Simulation summary

Calculations on CsReS4 in I41/amd with DFT-PBE yield a volume of 37.3 Å³ per atom.
Calculations on TmMg in Pm-3m with DFT-PBE yield a density of 5.562 g/cm³, a mean distance to the nearest neighbour of 3.346 Å, a lattice constant a of 3.864 Å and a mean distance from the Mg site to its 8 nearest neighbours of 3.346 Å. As measured, TmMg (Pm-3m) has a = 3.744 Å (CsCl type, 298 K).
With PET-MAD-S 1.6+D3(BJ) (machine-learned potential), we obtain for Cs4BiTaCl12 in P-3m1 a formation energy of -1.94 eV per atom.
With B3LYP, we obtain for LaAlO3 in P3m1 a theoretical smallest direct gap of 4.752 eV. In experiments on LaAlO3 (perovskite, R-3c), the band gap is 5.6 eV.